Computed values

[r²SCAN] missing O atom with 2 F atoms added, near the boundary of amorphous HfO2 on amorphous InGaZn4O7, 1.0 Å into the a-HfO2 from interface 1 (remark: one site in one model; the defect moves or rebonds away from this site; a lower structure may be missing; not checked against measurements): interstitial-F binding energy (positive if bound) relative to 2 separate F_i 4.1 Å into amorphous HfO2, Fermi energy at the a-InGaZn4O7 VBM = -2.00 eV, interstitial-F binding energy (positive if bound) relative to 2 separate F_i 4.1 Å into amorphous HfO2, Fermi energy at the a-InGaZn4O7 gap center = 0.27 eV, binding energy (positive if bound) relative to 2 separate atoms of interstitial F 4.1 Å into the amorphous HfO2, Fermi level at the CBM of amorphous InGaZn4O7 = 0.27 eV